compound  space group  system  method  remark  result
low quartz (silicon dioxide)  -  point defect Ir_Si, net spin moment: 3 μB for charge 0, 2 μB for charge -1, metastable defect configuration for charge -1  r2SCAN  such values missed their lab check  free-to-bound emission linewidth at 0 K (electron capture in charge state 0) 0.52 eV; emission FWHM at 0 K for hole capture in charge state -1 0.54 eV
gas-phase reaction GeBr4 + HF → GeFBr3 + HBr  -  -  ωB97M(2)//PBE0-D3(BJ)  -  reaction enthalpy ΔHr at T = 298 K 14.9 kJ/mol
polar Pca2₁ phase of ZrO2 with 3.12 cat.% Ba and compensating vacancies on 1.56% of O sites  -  Zr31BaO63 SQS (one configuration), (111) film strained biaxially by 0%, collective polarization reversal, anions crossing the cation planes, Pbcm-mediated  r2SCAN+rVV10  -  volume per cation site at the transition state 33.65 Å3; calculated bandgap energy (at the transition state) 3.93 eV
initially clean Si(100)-p(2×2) with buckled dimers after adsorption of 1.7 Br atoms per nm²  -  removal of one surface atom as SiBr(g), 1.18 nm² supercell  rev-vdW-DF2//r2SCAN+rVV10  not checked against measurements; an upper bound  removal energy at the easiest site found, with any ligands taken from the surface 5.44 eV
CH2C(CH)OH adsorbed on Rh(111)  -  -  optB88-vdW//rev-vdW-DF2  the same calculation in rev-vdW-DF2 missed its lab check  formation energy w.r.t. CH4(g) + H2O(g) + H2(g) 2.76 eV
gas-phase reaction Hf(OMe)3(OEt) → Hf(OH)(OMe)3 + C2H4  -  -  transition-state theory on PBE0-D3(BJ)  not checked against measurements  log10 of the high-pressure-limit rate constant in s⁻¹ at 200 °C -16.5; log10 of the high-pressure-limit rate constant in s⁻¹ at 300 °C -11.2; log10 of the high-pressure-limit rate constant in s⁻¹ at 400 °C -7.4
wurtzite Al0.67Sc0.33N with La on 16.7% of the cation sites  -  (0001) film at +1% biaxial strain, one quasi-random Al24Sc16La8N48 cell, uniform polarization reversal through the layered hexagonal structure  r2SCAN+rVV10  this method missed its lab check; real films switch at far lower fields  homogeneous-switching coercive field from the path's steepest slope, forward 21.3 MV/cm; intrinsic coercive field for backward switching, from the steepest slope of the energy path 21.3 MV/cm
CH3C(CH2)CH3(a) → CH3C(CH2)CH2(a) + H(a) on the Ru(0001) facet  -  -  optB88-vdW//rev-vdW-DF2  the same calculation in rev-vdW-DF2 missed its lab check  activation barrier relative to the adsorbed reactant 0.62 eV; energy of the activated complex relative to the reactant in the gas phase -0.73 eV
nickel monosilicide  Pnma, orthorhombic  helium trapped by the nickel vacancy  PBEsol on rescaled r2SCAN geometries  not checked against measurements  log₁₀ cv for 50% He trapping at 100 °C (cv in vacancies per host atom) -22.7; log₁₀ cv for 50% He trapping at 400 °C (cv in vacancies per host atom) -12.8; log₁₀ cv for 50% He trapping at 800 °C (cv in vacancies per host atom) -8.2
gas-phase reaction LaCl3(NH2Me) → LaCl3 + MeNH2  -  -  CCSD(T)//PBE0-D3(BJ)  not checked against measurements  bond dissociation enthalpy (BDE) at 298 K 132.3 kJ/mol
InGaZnO4 in a low-density amorphous state at 4.75 g/cm³  -  O atom (bonded to 1 Ga and 2 Zn; 3.26 Å from the defect) at an O vacancy (charge 0; the missing O was bonded to 1 Ga and 2 Zn; nearest metals Ga at 1.5 Å, Zn at 1.7 Å, Zn at 2.8 Å, In at 3.1 Å and Ga at 3.6 Å)  LAK on r2SCAN geometries  such values missed their lab check; a learned potential made the glass  electric quadrupole coupling constant C_Q of the O-17 nucleus 4.39 MHz
gallium zinc oxide (amorphous, 1 Ga per 1 Zn)  -  Zn atom (bonded to 3 O; to 4 O without the defect; 1.50 Å from the defect) at an O vacancy (charge 0; the missing O was bonded to 1 Ga and 3 Zn; nearest metals Zn at 1.5 Å, Ga at 1.7 Å, Zn at 1.8 Å, Zn at 2.5 Å and Ga at 3.3 Å)  r2SCAN  such values missed their lab check; a learned potential made the glass  ⁶⁷Zn quadrupole coupling C_Q (eQV_zz/h) 16.5 MHz; EFG asymmetry parameter η 0.59